Calculated properties

| Compound | Symmetry | Functional | Remark | Result |
|---|---|---|---|---|
| C9H7FO | P-1 | r2SCAN | - | non-SOC r2SCAN band gap 3.15 eV |
| V8Ga3 | C2/m | r2SCAN | metallic, and in good metals electrons carry most of the heat | Pugh's ratio B/G 1.77; longitudinal sound velocity v_L 6.07 km/s; transverse elastic wave velocity v_t 3.45 km/s; Debye velocity 3.83 km/s; Debye temperature T_D 477 K; glass limit of κ_lat 1.3 W/(m K) |